Calculated properties

revPBE gives NiFe2 [P-3m1, #164] a net magnetic moment of 1.9 μB per atom.
PW91 predicts that güggenite (Cu2MgO3) (remark: doubtful) has a net magnetic moment of 0.0 μB per atom.
DFT (PBE) predicts that VTi2Zr2N5 [Imm2, #44] has a net magnetic moment of 0.1 μB per atom.
r2SCAN meta-GGA predicts that MgMn6Sn5Ge [P6mm] has a net magnetic moment of 1.5 μB per atom.
revPBE predicts that a (110)-oriented surface of β-cobalt (8.6 Å film) has a net magnetic moment of 1.7 μB per atom.
PBE+D3(BJ) gives a freestanding sheet of VAlTe4 [P2/m, #10] (1 layer) (remark: doubtful) a net magnetic moment of 0.3 μB per atom.
DFT (PBE) predicts that Ni2CuO4 [Fd-3m, #227] has a net magnetic moment of 0.1 μB per atom.
DFT (PBE) predicts that IrCo [P4/mmm, #123] (remark: doubtful) has a net magnetic moment of 0.5 μB per atom.